According to r2SCAN+rVV10, the band of the rock of CH3 bonded to Si (the highest in wavenumber of 3 such; 3 modes per cell) at the reacting site before the step O-SiMe3* + SiH(NMe2)3 → O-SiH(NMe2)2* + SiMe3(NMe2) (earlier: SiMe3(NMe2) binds at O-H and loses NMe2 as HNMe2) on SiO$_{2}$(101) (α-cristobalite, 4.9 single silanols/nm²) (1.6 nm² cell) has a share of the named motion in the band of 71 %.